Computed values

With r2SCAN's bands fitted to HSE06's (with spin-orbit coupling), we obtain for Ag$_{2}$AuGe$_{2}$Si$_{3}$P$_{6}$ (Cm) a bandgap of the input band structure (HSE06 with SOC) of 0.78 eV. Calculations on AgAuInAlTe4 (I-4) (temperature: 300, bands: hse06, carriers: electrons, doping: 19) with r2SCAN's bands fitted to HSE06's (with spin-orbit coupling) yield a bandgap of the input band structure (HSE06 with SOC) of 1.03 eV. With r2SCAN's bands fitted to HSE06's (with spin-orbit coupling), we obtain for ordered PbAs$_{0.25}$P$_{0.75}$ (P$\bar{3}$) (temperature: 600, bands: hse06, carriers: holes, doping: 19) a bandgap of the input band structure (HSE06 with SOC) of 0.84 eV. Calculations on Ag$_{3}$Sn$_{2}$Ge$_{3}$P$_{6}$ (I$\bar{4}$3m) (temperature: 900, bands: hse06, carriers: electrons, doping: 19) with r2SCAN's bands fitted to HSE06's (with spin-orbit coupling) yield a bandgap of the input band structure (HSE06 with SOC) of 0.46 eV. Calculations on YScTe2Se2 (P-1) (temperature: 600, bands: hse06, carriers: electrons, doping: 19) with r2SCAN's bands fitted to HSE06's (with spin-orbit coupling) yield a bandgap of the input band structure (HSE06 with SOC) of 0.59 eV. Calculations on TlCu3S2 (C2/m) with r2SCAN's bands fitted to HSE06's (with spin-orbit coupling) yield a bandgap of the input band structure (HSE06 with SOC) of 1.00 eV. With r2SCAN's bands fitted to HSE06's (with spin-orbit coupling), we obtain for CaSn$_{2}$N$_{2}$ (R$\bar{3}$m) (temperature: 600, bands: hse06, carriers: holes, doping: 19) a bandgap of the input band structure (HSE06 with SOC) of 2.07 eV. With r2SCAN's bands fitted to HSE06's (with spin-orbit coupling), we obtain for PdSiSe3 (C2/m) a bandgap of the input band structure (HSE06 with SOC) of 1.82 eV.